Computed values

crystal, symmetry, functional, result
CuPtAsSe₂, Cmc2₁, r²SCAN, As 4p electron count per atom (filled states) 3.2; As 4p-band center vs. E_F (occupied states) -4.68 eV; Se 4p electron count per atom (filled states) 4.5; Se 4p-band center vs. E_F (occupied states) -4.03 eV
potassium sodium neptunium sulfide KNa₃Np₂S₆, C2/m, HSE, theoretical E_g (direct) 2.23 eV
barium copper bismuth antimonide Ba₂Cu₄BiSb₃, P4̄m2, r²SCAN, Bi 6p electron count per atom (filled states) 3.8; Bi 6p-band center vs. E_F (occupied states) -3.05 eV; Sb 5s electron count per atom (filled states) 1.7; Sb 5s-band center vs. E_F (occupied states) -9.41 eV; Sb 5p electron count per atom (filled states) 4.2; Sb 5p-band center vs. E_F (occupied states) -2.80 eV
intermetallic K₂LiAlBi₂, Ibam, r2SCAN+rVV10, band gap pressure coefficient 142 meV/GPa; theoretical hydrostatic deformation potential of the gap (dE_g/dlnV) -3.11 eV; theoretical change in the smallest direct energy gap per unit volumetric strain -3.27 eV; B 21.8 GPa
C26H24CuF2N4O8, P-1, r2SCAN+rVV10, electron density-of-states effective mass 12 mₑ; conduction band effective density of states N_c at 300 K 1e+21 cm⁻³; ΔE to next CB (same spin) 0.79 eV; ΔE from CBM to opposite-spin CBM 0.77 eV; m_dh* 8.1 mₑ; valence band effective density of states N_v at 300 K 5.8e+20 cm⁻³
intermetallic Li₂Pd₅Sn, I4/mmm, r²SCAN, CIE L* 79; a* coordinate in CIELAB color space 1; b* 2; C* value in CIELAB color space 2
Ba2Sr6IrPt, Fm-3m, r²SCAN, cell volume per atom 44.4 Å3/atom
Mg4NiGa, I4/mcm, r²SCAN, wavelength at the reflectance minimum 550 nm; minimum reflectance of the dip 64 %
intermetallic CoRh₄CuGa₂, P4/mmm, r²SCAN, small-sphere absorption in water over the 400–700 nm range 14 μm²/μm³; small-sphere absorption in water over the 700–1350 nm range 4.6 μm²/μm³
Li6Mg3Zn, P21/m, r²SCAN, unscreened free-electron (Drude) plasma energy 5.59 eV; lowest unscreened intraband plasma energy over electric-field directions 5.16 eV; first (lowest) plasmon energy 9.98 eV; −Re(ε)/Im(ε) at a wavelength of 633 nm 0.94; α_s (opaque sample) 19 %; VLT (10 nm film) 33 %
SrMn₃(P₂O₇)₂, P2₁/c, r2SCAN+U, saturation magnetic polarisation J_s 0.22 T
LiAm2O3, Immm, r²SCAN, unscreened free-electron (Drude) plasma energy 1.23 eV; lowest unscreened intraband plasma energy over electric-field directions 0.79 eV; α_s (opaque sample) 75 %; VLT (10 nm film) 73 %; average interband dielectric loss factor ε″ over the 800–2500 nm band 9.1
intermetallic BaCa₃Pt, Pm3̄m, r²SCAN, interstitial electron count per f.u. 0.03
intermetallic SrCu₂Zn₄, I4/mmm, r²SCAN, cell volume per atom 16.1 Å3/atom
neptunium plutonium bromide NpPuBr₅, P2₁/m, r2SCAN+rVV10, nearest-neighbour bond length d(Np–Br) 2.93 angstrom; nearest-neighbour bond length d(Pu–Br) 2.99 angstrom
C₄H₁₈B₁₂, C2/c, HSE, theoretical band gap 5.05 eV
NaLiCoO3, C2/c, r2SCAN+U shifted to the HSE06 gap, "refractive index at 589 nm for light polarized at 44° to a 2.31; refractive index n along [010] at λ = 589 nm 2.56; refractive index (589 nm, 32° from c) 2.79"
lanthanum yttrium gold telluride La₂YAuTe₅, Cmc2₁, r2SCAN shifted to the HSE06 gap + spin-orbit coupling, static refractive index n(0) 3.58; high-frequency dielectric constant 12.8; index of refraction at 589 nm 3.94; double refraction at long wavelengths 0.200; refractive-index anisotropy at 589 nm 0.165; direct-transition absorption onset at α = 1 × 10⁴ cm⁻¹ 0.78 eV
LaPd2Ga4, Pnma, r²SCAN, La 5d electron count per atom (filled states) 2.1; La 5d-band center vs. E_F (occupied states) -2.39 eV; La 4f electron count per atom (filled states) 0.2; La 4f-band center vs. E_F (occupied states) -1.66 eV; Pd 4d electron count per atom (filled states) 9.2; Pd 4d-band center vs. E_F (occupied states) -3.71 eV
NaLi4ReO6, C2/m, r²SCAN, formation energy per atom -2.07 eV per atom
lanthanum copper manganese selenide La₂CuMnSe₅, Cmc2₁, r²SCAN, saturation magnetic polarisation J_s 0.22 T; spin polarization at the Fermi level 76 %
lithium protactinium titanium oxide LiPaTiO₅, C2/c, r²SCAN, effective electron mass at 18° to the ab-plane normal 11 mₑ; conduction-band effective mass along b 26 mₑ; effective mass m_n* for electrons 18° away from the a axis 48 mₑ
Tl2PbNp3O12, C2/m, r2SCAN+U, Pb 6p electron count per atom (filled states) 0.7; Pb 6p-band center vs. VBM (occupied states) -3.49 eV; Np 6d electron count per atom (filled states) 1.7; Np 6d-band center vs. VBM (occupied states) -3.69 eV; Np 5f electron count per atom (filled states) 3.5; Np 5f-band center vs. VBM (occupied states) -2.14 eV
WMoNiRu, Pmmm, r²SCAN, formation energy per atom 0.01 eV per atom
Ti₂Ta₄C₃As₃, C2/c, r²SCAN, V_zz(Ti) -0.34 ×10²¹ V/m²; EFG asymmetry parameter η at the Ti site 0.47; magnitude of C_Q(Ti) 2.03 MHz; highest Ti NQR frequency 0.426 MHz
ReIn2H5, I4mm, r2SCAN+rVV10, electron density-of-states effective mass 0.43 mₑ; conduction band effective density of states N_c at 300 K 7e+18 cm⁻³; energy offset of the second conduction band from the first 1.11 eV; hole effective mass m_p* 0.64 mₑ; m_dh* 2.3 mₑ; valence band effective density of states N_v at 300 K 8.6e+19 cm⁻³
calcium manganese ruthenium silicide Ca₄Mn₃RuSi₄, P4̄m2, r²SCAN, net magnetic moment μ 0.22 μB/atom
intermetallic Sc₂WFe₃, P6₃/mmc, r²SCAN, average QTAIM atomic volume of Sc 10.9 Å³; average QTAIM atomic volume of W 21.7 Å³; average QTAIM atomic volume of Fe 16.1 Å³
C₁₀H₁₁Cl₂NO₂, Pc, r2SCAN+rVV10, K_0 12 GPa
Na₂Ni(CO₃)₂, R3̄, r2SCAN+U, E(VB) − E(VB−1) in the spin channel of the valence-band maximum 0.05 eV
strontium iridium zinc germanide Sr₂IrZn₃Ge₄, P4̄m2, r²SCAN, V_zz(Sr) 1.26 ×10²¹ V/m²; EFG asymmetry parameter η at the Sr site 0.60; magnitude of C_Q(Sr) 9.26 MHz; highest Sr NQR frequency 1.50 MHz
AgCuGeF₆, P3̄1c, r²SCAN, Ag 4d projected DOS at the Fermi level (states/eV per Ag atom) 0.001; Cu 3d projected DOS at the Fermi level (states/eV per Cu atom) 0.82; Ge 4s projected DOS at the Fermi level (states/eV per Ge atom) 0.00; Ge 4p projected DOS at the Fermi level (states/eV per Ge atom) 0.002; F 2p projected DOS at the Fermi level (states/eV per F atom) 0.007